Simulation summary

When an O atom (bonded to 2 Ga and 1 Zn; 2.63 Å from the defect) at an O vacancy holding two H (charge 0; as two H on metals; the missing O was bonded to 2 Ga and 1 Zn; nearest metals Ga at 1.7 Å, Ga at 1.9 Å, Zn at 2.0 Å, Zn at 3.8 Å and In at 3.9 Å) in InGaZnO4 (amorphous) is calculated with HSE06 on r2SCAN geometries (remark: such values missed their lab check; a learned potential made the glass), the ¹⁷O quadrupole coupling C_Q (eQV_zz/h) is 3.52 MHz.